DFT results

Formula, Case, Functional, Remark, Initial-state O 1s core-level binding energy shift relative to the O average in the defect-free film [eV], Initial-state chemical shift of the O 1s XPS binding energy from the same atom's defect-free value [eV]
amorphous InGaZnO4, "O atom (bonded to 1 In, 1 Ga and 1 Zn; 2.69 Å from the defect) at interstitial H (charge +1; as a hydroxyl; nearest metals Ga at 2.5 Å, Zn at 2.6 Å, Zn at 2.7 Å, In at 2.7 Å and Zn at 3.1 Å)", r2SCAN, "not checked against measurements; a learned potential made the glass; without the cell's charged background, about 0.2 eV higher per unit of positive charge; with the core hole its sign may differ", -0.67, 0.07